{"formula": "a-Al2O3 with OH coverage of 7.2 nm⁻²", "case": "surface Al atom (bonded to 5 O, and to N of the adsorbate; 1.8 Å below the adsorbate-free surface's top heavy atom) beside intact adsorbed NMe3, 0.90 nm⁻² coverage", "xc": "PBEsol ΔSCF on r²SCAN+rVV10 geometries", "remark": "one small patch, and a learned potential made the glass; the surface is metastable, as it has a lower form", "binding energy offset of the aluminum 2p3/2 photoemission peak from the substrate's own peak [eV]": 0.55}
{"formula": "bare (110)-oriented molybdenum surface", "case": "Al atom (bonded to 3 Cl, and to 2 Mo of the surface) of intact adsorbed AlCl3, 0.89 nm⁻² coverage", "xc": "RPBE ΔSCF on r²SCAN+rVV10 geometries", "remark": "not checked against measurements; at best metastable, as a reacted form is lower", "Al 2p3/2 CLS relative to Al coordinated to 3 Cl in an isolated AlCl3 molecule, with the pre-adsorption surface work function added [eV]": -4.28}
{"formula": "AlN(0001) surface with three F atoms per four surface Al atoms", "case": "surface Al atom (bonded to 3 N and F; 1.8 Å below the adsorbate-free surface's top heavy atom) beside intact adsorbed HfCl4, 1.00 nm⁻² coverage", "xc": "r²SCAN ΔSCF on r²SCAN+rVV10 geometries", "remark": "its lab check passed, but had no case like this; the slab has an unscreened polarization field; the slab's own field lowers the top's lines by roughly 0.55 eV against the substrate's; a bond of the surface opens", "binding energy offset of the aluminum 2p3/2 photoemission peak from the substrate's own peak [eV]": 0.84, "initial-state term of ΔEB(Al 2p3/2) relative to the substrate line [eV]": 0.56}
{"formula": "bare (110) face of NiAl", "case": "surface Al atom (bonded to 6 Ni and 4 Al, and to O of the adsorbate; 0.1 Å above the adsorbate-free surface's top heavy atom; one of 2 alike) beside intact adsorbed HCHO, 1.08 nm⁻² coverage", "xc": "RPBE ΔSCF on r²SCAN+rVV10 geometries", "remark": "its lab check passed, but had no case like this", "binding energy offset of the aluminum 2p3/2 photoemission peak from the substrate's own peak [eV]": 0.39}